DFT results

We ran r²SCAN on r²SCAN+rVV10 geometries on a surface Ti atom (bonded to 9 Ti, and to 2 Cl and W of the adsorbate; 0.3 Å above the adsorbate-free surface's top heavy atom; one of 2 alike) beside the adsorbed product of the step WCl5 → WCl4* + Cl* on pristine Ti(0001) (at a coverage of 0.84/nm²) (remark: the product may have lower forms) and found that its Bader charge of Ti (ground state) is 0.57 e and its Bader charge of Ti (with the core hole, counting its charge) is 0.00 e.

When an O interstitial defect in wurtzite AlN in P6$_3$mc, hexagonal (spin state with total moment 1 μB for defect charge -1 and 0 μB for defect charge -2, metastable form of the defect at charge -1) is calculated with hybrid DFT (HSE06) (remark: one charge is never the lowest (negative U)), the mass-weighted displacement ΔQ between the charge states (-1/-2) is 2.40 amu^½ Å and the largest displacement of an atom between the charge states (-1/-2) is 0.34 Å.